DFT results

At the harmonic transition-state theory on r2SCAN+rVV10//rev-vdW-DF2 level, the surface reaction MoO$_2$(CH$_3$)Br(ads) + H(ads) → MoO$_2$Br(ads) + CH$_4$(ads) on Mo(321) (remark: the same calculation in rev-vdW-DF2 missed its lab check on barriers; only an estimate, as no saddle converged) shows a log10 of the forward rate constant in s⁻¹ (200 °C, per site at unit coverages) of -1.5, a log10 of the forward rate constant in s⁻¹ (300 °C, per site at unit coverages) of 1.0, a log10 of the forward rate constant in s⁻¹ (400 °C, per site at unit coverages) of 2.8 and a log10 of the backward rate constant in s⁻¹ (300 °C, per site at unit coverages) of 3.1.
At the harmonic transition-state theory on optB88-vdW//rev-vdW-DF2 level, the reaction Mo(CH3NCH2)* → Mo* + CH3NCH2* on Si-terminated hexagonal MoSi2(10-11) (remark: the same calculation in rev-vdW-DF2 missed its lab check on barriers; the surface itself rearranges) shows a log10 of the forward rate constant in s⁻¹ (200 °C) of 2.1, a log10 of the forward rate constant in s⁻¹ (300 °C) of 3.9, a log10 of the forward rate constant in s⁻¹ (400 °C) of 5.1 and a log10 of the backward rate constant in s⁻¹ (300 °C, per site at unit coverages) of 5.1.
At the harmonic transition-state theory on rev-vdW-DF2 level, the reaction SiO* → O* + Si* on Al/Ir-terminated IrAl(110) (remark: this method missed its lab check on barriers; a pose that displaces a surface atom is lower; only an estimate, as no saddle converged) shows a log10 of the forward rate constant in s⁻¹ (200 °C) of 7.9, a log10 of the forward rate constant in s⁻¹ (300 °C) of 8.7 and a log10 of the forward rate constant in s⁻¹ (400 °C) of 9.2.
According to harmonic transition-state theory on rev-vdW-DF2, the dissociation of adsorbed CH$_3$CCH into adsorbed CH$_3$CC and adsorbed H on the Si-terminated (021) surface of C49-TiSi$_2$ (indexed with a < c < b) (remark: this method missed its lab check on barriers) has a log10 of the forward rate constant in s⁻¹ (200 °C) of 9.8, a log10 of the forward rate constant in s⁻¹ (300 °C) of 10.4, a log10 of the forward rate constant in s⁻¹ (400 °C) of 10.8, a log10 of the backward rate constant in s⁻¹ (300 °C, per site at unit coverages) of 9.1 and a log10 of the reaction probability per collision from the gas (300 °C) of 0.0.